Computed values

With CCSD(T)//ωB97X-D3(BJ), we obtain for gaseous GaBrI (name: bromoiodogallium) (remark: not checked against measurements; probably a little low, as the bonds to iodine come out too short) an electron affinity (vertical) of 2.50 eV and a first VDE of the corresponding monoanion of 3.59 eV.

With CCSD(T)//ωB97X-D3(BJ), we obtain for gaseous GeH2I2 (name: diiodogermane) (remark: not checked against measurements; probably a little low, as the bonds to iodine come out too short) an electron affinity (vertical) of 0.32 eV and a first VDE of the corresponding monoanion of 2.66 eV.

With CCSD(T)//ωB97X-D3(BJ), we obtain for gaseous TeI (name: tellurium monoiodide) (remark: not checked against measurements; probably a little low, as the bonds to iodine come out too short) an electron affinity (vertical) of 2.22 eV and a first VDE of the corresponding monoanion of 2.34 eV.

Calculations on gaseous Si3Cl8 (name: octachlorotrisilane) with PBE0-D3(BJ)//ωB97X-D3(BJ) (remark: not checked against measurements) yield an electron affinity (vertical) of 0.60 eV and a first VDE of the corresponding monoanion of 2.83 eV.

Calculations on gaseous TaCl(NH2) (name: amidochlorotantalum) with B2GP-PLYP-D3(BJ)//ωB97X-D3(BJ) (remark: not checked against measurements; a ground state's spin is unsure; spin-contaminated) yield an electron affinity (vertical) of 0.73 eV.

Calculations on gaseous ReI2 (name: rhenium diiodide) with PBE0-D3(BJ)//ωB97X-D3(BJ) (remark: not checked against measurements; probably a little low, as the bonds to iodine come out too short) yield an electron affinity (vertical) of 2.15 eV and a first VDE of the corresponding monoanion of 2.16 eV.

With ωB97M-V//ωB97X-D3(BJ), we obtain for gaseous HfOI2 (name: diiodooxohafnium) (remark: not checked against measurements; probably a little low, as the bonds to iodine come out too short) an electron affinity (vertical) of 2.14 eV and a first VDE of the corresponding monoanion of 2.35 eV.

Calculations on gaseous CuCp(OH) (name: (cyclopentadienyl)(hydroxo)copper) with B2GP-PLYP-D3(BJ)//ωB97X-D3(BJ) (remark: not checked against measurements; the double hybrid and the other functionals disagree) yield an electron affinity (vertical) of 2.62 eV and an adiabatic electron affinity (AEA) for forming the rearranged anion of 3.13 eV.

Calculations on gaseous MoCp2 (name: bis(cyclopentadienyl)molybdenum) with r²SCAN-D4//ωB97X-D3(BJ) (remark: not checked against measurements) yield an electron affinity (vertical) of 0.27 eV, an adiabatic electron affinity EA_ad of 0.50 eV and a first VDE of the corresponding monoanion of 0.58 eV.

With PBE0-D3(BJ)//ωB97X-D3(BJ), we obtain for gaseous FeI2(CO)3 (name: tricarbonyldiiodoiron) (remark: not checked against measurements; a ground state's spin is unsure; probably a little low, as the bonds to iodine come out too short) an electron affinity (vertical) of 2.60 eV.

With CCSD(T)//ωB97X-D3(BJ), we obtain for gaseous MoH(CO) (name: carbonylhydridomolybdenum) (remark: not checked against measurements; spin-contaminated) an electron affinity (vertical) of 0.74 eV.

Calculations on gaseous MoI (name: molybdenum monoiodide) with CCSD(T)//ωB97X-D3(BJ) (remark: not checked against measurements; probably a little low, as the bonds to iodine come out too short) yield an electron affinity (vertical) of 1.28 eV and a first VDE of the corresponding monoanion of 1.55 eV.

With r²SCAN-D4//ωB97X-D3(BJ), we obtain for gaseous BI (name: boron monoiodide) (remark: not checked against measurements) an electron affinity (vertical) of 0.57 eV, an adiabatic electron affinity EA_ad of 0.80 eV and a first VDE of the corresponding monoanion of 1.00 eV.

With B2GP-PLYP-D3(BJ)//ωB97X-D3(BJ), we obtain for gaseous FeH2(CO) (name: carbonyldihydridoiron) (remark: not checked against measurements; a ground state's spin is unsure; spin-contaminated; an electronic state is unsure; not a one-electron transition, so may not be a spectrum's first strong band) an electron affinity (vertical) of 0.68 eV.

Calculations on gaseous Cu(O2CH) (name: (formato)copper) with r²SCAN-D4//ωB97X-D3(BJ) (remark: not checked against measurements) yield an electron affinity (vertical) of 1.18 eV, an adiabatic electron affinity (AEA) for forming the rearranged anion of 1.47 eV and an anion vertical detachment energy (after anion rearrangement) of 1.86 eV.

With PBE0-D3(BJ)//ωB97X-D3(BJ), we obtain for gaseous IrHCl (name: chlorohydridoiridium) (remark: not checked against measurements; not a one-electron transition, so may not be a spectrum's first strong band) an electron affinity (vertical) of 1.67 eV.

With r²SCAN-D4//ωB97X-D3(BJ), we obtain for gaseous Fe(acac) (name: (acetylacetonato)iron) (remark: not checked against measurements; a ground state's spin is unsure; not a one-electron transition, so may not be a spectrum's first strong band) an electron affinity (vertical) of 0.88 eV.

With r²SCAN-D4//ωB97X-D3(BJ), we obtain for gaseous Re(O)Me (name: methyloxorhenium) (remark: not checked against measurements) an electron affinity (vertical) of 1.09 eV.

With B2GP-PLYP-D3(BJ)//ωB97X-D3(BJ), we obtain for gaseous FeI(CO)3 (name: tricarbonyliodoiron) (remark: not checked against measurements; a ground state's spin is unsure; probably a little low, as the bonds to iodine come out too short) an electron affinity (vertical) of 0.96 eV.

With B2GP-PLYP-D3(BJ)//ωB97X-D3(BJ), we obtain for gaseous ScF (name: scandium monofluoride) (remark: not checked against measurements) an electron affinity (vertical) of 0.68 eV, an adiabatic electron affinity EA_ad of 0.77 eV and a first VDE of the corresponding monoanion of 0.90 eV.

Calculations on gaseous SnBrI2 (name: bromodiiodotin) with ωB97M-V//ωB97X-D3(BJ) (remark: not checked against measurements; probably a little low, as the bonds to iodine come out too short) yield an electron affinity (vertical) of 3.19 eV and a first VDE of the corresponding monoanion of 4.17 eV.

Calculations on gaseous RuOI2 (name: diiodooxoruthenium) with ωB97M-V//ωB97X-D3(BJ) (remark: not checked against measurements; a ground state's spin is unsure; probably a little low, as the bonds to iodine come out too short) yield an electron affinity (vertical) of 3.01 eV.

Calculations on gaseous SnOI2 (name: diiodooxotin) with CCSD(T)//ωB97X-D3(BJ) (remark: not checked against measurements; probably a little low, as the bonds to iodine come out too short) yield an electron affinity (vertical) of 1.67 eV and a first VDE of the corresponding monoanion of 3.68 eV.

With CCSD(T)//ωB97X-D3(BJ), we obtain for gaseous ZrCl3I (name: trichloroiodozirconium) (remark: not checked against measurements; probably a little low, as the bonds to iodine come out too short) an electron affinity (vertical) of 1.19 eV and a first VDE of the corresponding monoanion of 2.12 eV.